Simulation summary

NiPd$_2$IrGe$_2$ in P2$_1$/m, #11, neutral Ni-on-Ge antisite defect (next to 3 Ir, 1 Ni and 5 Pd), 24-atom cell, μ$_i$ = μ$_i$(pure element)
functional: r2SCAN
remark: doubtful: it includes the strain energy of another functional's geometry
defect formation energy: 2.24 eV

SnInNb$_6$ in Pm$\bar{3}$, #200, neutral In-site vacancy, 32-atom cell, μ$_i$ = μ$_i$(pure element)
functional: PBE
defect formation energy: 3.43 eV

Cr3Si-type PtTi$_3$, neutral H at an interstitial site, 32-site supercell, μ_Ti at the Ti-rich limit
functional: PET-MAD-S 1.6 (machine-learned potential)
defect formation energy: -0.49 eV

ordered Mg$_2$Zr$_{0.5}$Ti$_{0.5}$O$_4$ in C2/m, #12, neutral O self-interstitial, 28-atom cell, μ$_i$ = μ$_i$(pure element)
functional: rSCAN
remark: doubtful: it includes the strain energy of another functional's geometry
defect formation energy: 1.37 eV

cubic perovskite MgKF$_3$, neutral F-site vacancy, 40-atom cell, μ$_i$ = μ$_i$(pure element)
functional: AM05
remark: doubtful: it includes the strain energy of another functional's geometry
defect formation energy: 7.43 eV

BiSb$_3$SeTe$_5$ in Cm, #8, neutral Sb-site vacancy (site 3 of 3), 30-atom cell, μ$_i$ = μ$_i$(pure element)
functional: r2SCAN+D3(BJ)
remark: doubtful: it includes the strain energy of another functional's geometry
defect formation energy: 1.89 eV

Sr2PdO3 in Immm, neutral O vacancy (next to 2 Pd), 30-atom cell, from the pure elements
functional: r2SCAN
remark: doubtful
defect formation energy: 3.20 eV

TlCsClI in P4mm, #99, neutral Cs-on-Tl antisite defect, 32-atom cell, μ$_i$ = μ$_i$(pure element)
functional: MACE-MPA-0 (machine-learned potential)
defect formation energy: -1.54 eV

HgLiP in R3m, #160, neutral Hg-site vacancy, +3% biaxial (111) strain, 24-atom supercell, elemental reference states
functional: PBE
remark: doubtful
defect formation energy: 1.38 eV

ordered In$_{0.5}$Ga$_{0.5}$Se$_{0.5}$Te$_{0.5}$ in P3m1, #156, neutral Se-on-Te antisite defect (next to 3 Ga), 32-atom cell, μ$_i$ = μ$_i$(pure element)
functional: PET-MAD-S 1.6+D3(BJ) (machine-learned potential)
defect formation energy: -0.40 eV

ordered ZnS$_{0.5}$Se$_{0.5}$ in P3m1, #156, neutral Se-site vacancy (site 2 of 3), 36-atom cell, μ$_i$ = μ$_i$(pure element)
functional: PW91
remark: doubtful: it includes the strain energy of another functional's geometry
defect formation energy: 2.87 eV

Sn2Si4C3Ge3 in P3m1, neutral Sn-on-Si antisite (site 1 of 4), 36-atom cell, from the pure elements
functional: PBEsol
defect formation energy: 0.92 eV

ZrBaO$_3$ in P4/mmm, #123, neutral O-site vacancy (site 2 of 2), +1.5% biaxial (001) strain, 30-atom supercell, elemental reference states
functional: SevenNet-0 (machine-learned potential)
defect formation energy: 6.28 eV

ordered Si$_{0.5}$Ge$_{0.5}$ in Cm, #8, neutral Ge-site vacancy (site 2 of 6), 36-site supercell, μ_Ge at the Ge-rich limit
functional: MACE-MPA-0 (machine-learned potential)
defect formation energy: 2.60 eV

NbVC in P3m1, neutral V-on-Nb antisite, 27-atom cell, from the pure elements
functional: PBEsol
defect formation energy: 0.09 eV

Ta$_3$ZrC$_4$ in P2$_1$/m, #11, neutral C-site vacancy (next to 5 Ta and 1 Zr), 32-atom cell, μ$_i$ = μ$_i$(pure element)
functional: PBE
defect formation energy: 0.64 eV

ordered Ge$_{0.75}$Si$_{0.25}$ in P3m1, #156, neutral Cu at an interstitial site, 36-site supercell, μ_Ge at the Ge-rich limit
functional: LDA
remark: doubtful: it includes the strain energy of another functional's geometry
defect formation energy: 1.27 eV

ordered Hf$_{0.6}$Zr$_{0.4}$N in R$\bar{3}$m, #166, neutral O at an interstitial site, 40-atom cell, μ$_i$ = μ$_i$(pure element)
functional: PBEsol
defect formation energy: -0.16 eV

PtBaP in P2$_1$3, #198, neutral Pt-site vacancy, 24-atom cell, μ$_i$ = μ$_i$(pure element)
functional: LDA
defect formation energy: 2.11 eV

ordered Cd$_{0.5}$Hg$_{0.5}$S in R3m, #160, neutral Cd-site vacancy, 28-atom cell, μ$_i$ = μ$_i$(pure element)
functional: r2SCAN+rVV10
defect formation energy: 4.13 eV

Sn$_4$As$_3$ in R$\bar{3}$m, #166, neutral Sn-site vacancy (6-fold site), 28-site supercell, μ_Sn at the Sn-rich limit
functional: PET-MAD-S 1.6 (machine-learned potential)
defect formation energy: 0.78 eV

ordered MoS$_{0.5}$Se$_{0.5}$Te in P3m1, #156, neutral Te-site vacancy (site 2 of 2), 24-atom cell, μ$_i$ = μ$_i$(pure element)
functional: PET-OMat-S (machine-learned potential)
remark: doubtful: it includes the strain energy of another functional's geometry
defect formation energy: 2.21 eV

AlLi in I4$_1$/amd, #141, neutral Al-on-Li antisite defect, Al-rich chemical potentials, 32 atoms per supercell, biaxial ε$_∥$ = -0.75% in (001)
functional: AM05
defect formation energy: 0.76 eV

SnGaNi$_6$ in P$\bar{6}$m2, #187, neutral Ni-site vacancy (site 2 of 2), 24-atom cell, μ$_i$ = μ$_i$(pure element)
functional: MACE-MPA-0 (machine-learned potential)
defect formation energy: 0.88 eV